Within r²SCAN, orthorhombic La<sub>3</sub>Au<sub>8</sub>Al<sub>3</sub> (Immm) is found to have an Allen-Dynes logarithmic average frequency ω<sub>ln</sub> calculated with the r2SCAN functional of 8.2 meV, a clean-limit London penetration depth (r2SCAN) of 69 nm, a clean-limit coherence length (r2SCAN) of 491 nm and a r2SCAN product λ⟨ω²⟩ of EPC constant and mean square phonon frequency of 88 meV².
rhombohedral ThNbC<sub>2</sub> (R-3m) was studied in r²SCAN, where its Allen-Dynes logarithmic average frequency ω<sub>ln</sub> calculated with the r2SCAN functional equals 22.1 meV, its clean-limit London penetration depth (r2SCAN) equals 54 nm, its clean-limit coherence length (r2SCAN) equals 50 nm, its relative spread of the superconducting gap Δ<sub>k</sub> across the Fermi surface in r2SCAN equals 29 %, its r2SCAN product λ⟨ω²⟩ of EPC constant and mean square phonon frequency equals 1036 meV² and its thermodynamic critical magnetic field at 0 K equals 94 mT.
monoclinic Ti<sub>2</sub>V<sub>3</sub>C<sub>5</sub> (C2/m) was studied in r²SCAN, where its Allen-Dynes logarithmic average frequency ω<sub>ln</sub> calculated with the r2SCAN functional equals 31.1 meV, its clean-limit London penetration depth (r2SCAN) equals 59 nm, its clean-limit coherence length (r2SCAN) equals 26 nm, its relative spread of the superconducting gap Δ<sub>k</sub> across the Fermi surface in r2SCAN equals 49 % and its r2SCAN product λ⟨ω²⟩ of EPC constant and mean square phonon frequency equals 1378 meV².
Within r²SCAN, tetragonal LiOsGe<sub>4</sub> (I4/mcm) is found to have an Allen-Dynes logarithmic average frequency ω<sub>ln</sub> calculated with the r2SCAN functional of 14.9 meV, a clean-limit London penetration depth (r2SCAN) of 64 nm, a clean-limit coherence length (r2SCAN) of 103 nm, a relative spread of the superconducting gap Δ<sub>k</sub> across the Fermi surface in r2SCAN of 58 % and a r2SCAN product λ⟨ω²⟩ of EPC constant and mean square phonon frequency of 227 meV².
Nb<sub>2</sub>CAs MAX phase was studied in r²SCAN, where its Allen-Dynes logarithmic average frequency ω<sub>ln</sub> calculated with the r2SCAN functional equals 26.6 meV, its clean-limit London penetration depth (r2SCAN) equals 46 nm, its clean-limit coherence length (r2SCAN) equals 623 nm, its relative spread of the superconducting gap Δ<sub>k</sub> across the Fermi surface in r2SCAN equals 29 % and its r2SCAN product λ⟨ω²⟩ of EPC constant and mean square phonon frequency equals 542 meV².
monoclinic Rh<sub>4</sub>ZnSi<sub>2</sub> (C2/m) was studied in r²SCAN, where its Allen-Dynes logarithmic average frequency ω<sub>ln</sub> calculated with the r2SCAN functional equals 14.9 meV and its r2SCAN product λ⟨ω²⟩ of EPC constant and mean square phonon frequency equals 98 meV².
Within r²SCAN, BaZnSn3 (I4mm) is found to have an Allen-Dynes logarithmic average frequency ω<sub>ln</sub> calculated with the r2SCAN functional of 7.5 meV, a clean-limit London penetration depth (r2SCAN) of 43 nm, a clean-limit coherence length (r2SCAN) of 830 nm, a relative spread of the superconducting gap Δ<sub>k</sub> across the Fermi surface in r2SCAN of 61 % and a r2SCAN product λ⟨ω²⟩ of EPC constant and mean square phonon frequency of 56 meV².
Within r²SCAN, monoclinic Zr<sub>8</sub>O<sub>3</sub>N<sub>2</sub> (C2/m) is found to have an Allen-Dynes logarithmic average frequency ω<sub>ln</sub> calculated with the r2SCAN functional of 23.2 meV and a r2SCAN product λ⟨ω²⟩ of EPC constant and mean square phonon frequency of 287 meV².